First-principles data

With r2SCAN, we obtain for NbWMn6 intermetallic (P4/nmm, tetragonal) a net spin moment of 0.0 μ_B/atom.

Calculations on CrSbSe3 (chromium antimony triselenide) (Pnma, orthorhombic) with r2SCAN+rVV10 yield a density ρ of 5.81 g/cm3, an energy relative to competing phases of -24 meV atom⁻¹ and a cohesive energy of 3.52 eV per atom.

Calculations on Li5V3O6F2 (Pmma) with r2SCAN+U (remark: the magnetic order is undecided) yield a net spin moment of 0.1 μ_B/atom.

With G₀W₀@r2SCAN (with r2SCAN's spin-orbit coupling added), we obtain for BaSe2S (Cmm2, orthorhombic) a calculated minimum direct band gap (G0W0+SOC) of 2.47 eV and a calculated E_g,dir − E_g (G0W0+SOC) of 0.00 eV.